DFT results

We ran r2SCAN+rVV10 on a substitutional Sn impurity at the Ga site (next to 8 Ga and 4 Hf) in tetragonal HfZrGa6 (space group P4/mmm) (substituted fraction x = 1/24) and found that its density of states within about 0.4 eV of the Fermi energy is 0.408 states/eV per atom.

We ran HSE06 on a substitutional Br impurity at the Se site (site 3 of 3) in monoclinic Sc6BSe5 (space group C2/m) (substituted fraction x = 1/15) and found that its density of states within about 0.4 eV of the Fermi energy is 0.370 states/eV per atom.